At the DFT (PBE) level, CuBeAlS3 (space group C222) shows a mass per unit volume of 3.14 g cm⁻³, a signed distance to the hull of all other phases (positive above) of 32 meV per atom and an energy of cohesion of 4.18 eV per atom.